Computed values

HfC [Fm-3m], migration of the hydrogen interstitial, over-barrier hopping only by r2SCAN+rVV10 + harmonic transition-state theory on rescaled r2SCAN geometries and vibrations (remark: not checked against measurements; most of the impurity would be trapped at vacancies, so a measured diffusivity would be lower) → common logarithm of the diffusion constant in m² s⁻¹ at 100 °C -14.8, common logarithm of the diffusion constant in m² s⁻¹ at 400 °C -11.3, common logarithm of the diffusion constant in m² s⁻¹ at 800 °C -9.6, activation energy for diffusion from the Arrhenius slope at 400 °C 0.59 eV, log10 of the diffusion pre-exponential factor D$_0$ (m²/s) at 400 °C -6.9
clean Al(100) surface after uptake of 0.8 H atoms/nm², periodic surface cell, 1.27 nm² in area by r2SCAN+rVV10 → ⟨q$_{Bader}$⟩, added H, CN_Al = 2 -0.86 e, average H-Al distance for added H with 2 bonded Al neighbors 1.769 Å
alpha-quartz GeO$_2$, germanium vacancy, charge -3, spin 1/2, about C1 symmetry, nucleus: O with 2 Ge at 1.73 to 1.89 Å, part of the defect, 3.89 Å from the atom with the most spin by HSE06 (remark: this charge is never the stable one) → principal component of A(¹⁷O) with the smallest absolute value 0.17 MHz, intermediate-magnitude principal value of the ¹⁷O hyperfine tensor 0.18 MHz, oxygen-17 hyperfine interaction tensor eigenvalue farthest from zero -0.29 MHz, core spin-polarisation contribution to A$_{iso}$(¹⁷O) -0.01 MHz
a-Ga$_2$O$_3$, O atom (neighbours Ga at 1.86 Å (which has 5 O), Ga at 1.89 Å (4 O), Ga at 1.89 Å (4 O)), quenched sample no. 3, free of defects by HSE06 ΔSCF on r2SCAN geometries (remark: not checked against measurements; a learned potential made the glass) → O 1s BE shift vs. mean O BE of the defect-free film 0.44 eV
the reaction BH2OC(CH3)(CHC(CH3)(O))* → BHOC(CH3)(CHC(CH3)(O))* + H* on Ni(111) by optB88-vdW//rev-vdW-DF2 (remark: the same calculation in rev-vdW-DF2 missed its lab check) → activation energy (E$_a$) relative to the adsorbed reactant state 0.07 eV, transition-state level on the energy profile, with the gas-phase reactant as zero -1.24 eV
gaseous SnMeCl3⁻, doublet, anion of: trichloro(methyl)tin by ωB97X-D3(BJ) → zero-point vibrational energy 1.047 eV, lowest harmonic frequency 19 cm^-1, maximum harmonic vibrational wavenumber 3172 cm^-1
the reaction CH3CH2C* → CH3CHC* + H* on Ir(211) by r2SCAN+rVV10//rev-vdW-DF2 (remark: the same calculation in rev-vdW-DF2 missed its lab check) → activation energy (E$_a$) relative to the adsorbed reactant state 0.38 eV
gas-phase dissociation GaMe2(dmae)⁺ → GaMe(dmae) + CH3⁺, dmae: 2-dimethylaminoethoxo by ωB97M-V//ωB97X-D3(BJ) (remark: not checked against measurements) → dissociation energy at 0 K 5.08 eV
AlF2 adsorbed on Rh(111) by optB88-vdW//rev-vdW-DF2 (remark: the same calculation in rev-vdW-DF2 missed its lab check) → formation energy relative to Al(s), HF(g) and H$_2$(g) -4.33 eV
H adatom overlayer on Ni/Si-terminated NiSi(111), slab area 1.16 × 10⁻¹⁴ cm² per cell by optB88-vdW//rev-vdW-DF2 (remark: not checked against measurements) → average formation energy per adsorbate at a coverage of 0.9 nm⁻², relative to gas-phase H$_2$ -0.61 eV, average formation energy per adsorbate at a coverage of 2.6 nm⁻², relative to gas-phase H$_2$ -0.62 eV, average formation energy per adsorbate at a coverage of 5.2 nm⁻², relative to gas-phase H$_2$ -0.43 eV, average formation energy per adsorbate at a coverage of 7.8 nm⁻², relative to gas-phase H$_2$ -0.27 eV, average formation energy per adsorbate at a coverage of 13.0 nm⁻², relative to gas-phase H$_2$ -0.18 eV, average formation energy per adsorbate at a coverage of 15.5 nm⁻², relative to gas-phase H$_2$ -0.11 eV
amorphous Ga-Zn-O with Ga:Zn = 1:1, Ga atom (neighbours O at 1.84, 1.86 and 1.87 Å; H at 1.57 Å; nearest metal Ga at 2.97 Å; 1.57 Å from the defect) at an O vacancy holding one H (charge -1; as H on metal; the missing O was bonded to 3 Ga; nearest metals Ga at 1.8 Å, Ga at 1.9 Å, Ga at 2.3 Å, Zn at 3.1 Å and Zn at 3.2 Å) by r²SCAN (remark: not checked against measurements; a learned potential made the glass; metals trap two of the electrons, and in HSE06 such forms are almost never as stable as charge +1; without the cell's charged background, about 0.2 eV higher per unit of positive charge; with the core hole its sign may differ) → Ga 1s BE shift (initial state only) vs. mean Ga BE of the defect-free film 0.09 eV, Ga 1s binding energy shift in the initial-state approximation, relative to the same atom without the defect -0.09 eV
amorphous oxide with a metal composition of In:Ga:Zn = 3:1:1, O atom (of a hydroxyl; neighbours In at 2.14 Å (which has 6 O), In at 2.34 Å (6 O), In at 2.43 Å (5 O); H at 0.969 Å; 0.97 Å from the defect) at interstitial H (charge +1; as a hydroxyl; nearest metals In at 2.5 Å, In at 2.8 Å, In at 2.9 Å, In at 3.1 Å and In at 3.1 Å), convolved with a 1 eV broadening function, energies calibrated on the observed peak of ZnO by LAK with a full core hole on r2SCAN geometries (remark: not checked against measurements; a learned potential made the glass) → peak absorption cross section at the oxygen K edge (1st peak out of 3) 1.38 Mb, O K-edge XANES peak height (absolute cross section, 2nd of 3 peaks) 0.75 Mb, oxygen K-edge X-ray absorption cross section at peak 3 of 3 0.49 Mb